DFT results

According to RPBE//r2SCAN+rVV10, the etch step (*Ge)GeH2Cl + HCl(g) → *GeH + GeH2Cl2(g) (HCl breaking the last Ge-Ge back bond) on Ge(111), with one H on each top Ge atom (1.25 nm² cell) (remark: not checked against measurements) has a binding energy of the reactant to the surface (negative if bound) of 0.00 eV, a ΔE (separated reactants → separated products) of -0.31 eV, a reaction energy ΔE<sub>r</sub> (free reactants to adsorbed products, desorption excluded) of -0.19 eV and a desorption energy E<sub>des</sub> of the volatile product of -0.12 eV. According to HSE06-D3(BJ)//r2SCAN+rVV10 with a ωB97M-V cluster correction, the etch step (*C)3Si• + CF4(g) → (*C)3SiF + CF3(g) (the dangling bond taking F from CF4) on 4H-SiC(0001) with a single hydrogen atom chemisorbed on each first-layer Si atom (in-plane cell area of 0.98 nm²) (remark: not checked against measurements; on the hexagonally stacked one of this polytype's two terraces) has a binding energy of the reactant to the surface (negative if bound) of -0.11 eV, a ΔE (separated reactants → separated products) of -1.16 eV, a reaction energy ΔE<sub>r</sub> (free reactants to adsorbed products, desorption excluded) of -1.31 eV and a desorption energy E<sub>des</sub> of the volatile product of 0.16 eV. According to r2SCAN+rVV10, a single Ta adatom on Cu(100) under 1.5% of biaxial tension (remark: functionals disagree on its spin) has a shortest distance to an Cu atom at the most stable adsorption site of 2.45 Å, an adsorption height at the most stable site, measured from the clean surface's topmost atom of 1.58 Å, a Bader charge q in the most favorable site of 0.68 e and an absolute Hirshfeld spin moment of the adatom at its most stable site of 1.30 μ_B. At the r2SCAN+rVV10 level, polar orthorhombic (Pca21) Hf0.5Zr0.5O2 with Eu on 12.5% of the cation sites and compensating vacancies on 3.12% of the O sites (stress-free, one quasi-random Hf14Zr14Eu4O62 cell, uniform polarization reversal through the tetragonal structure) (remark: not checked against measurements; the tetragonal structure is distorted; the reversed state isn't stable) shows a barrier to the t-phase of 23.6 meV per formula unit.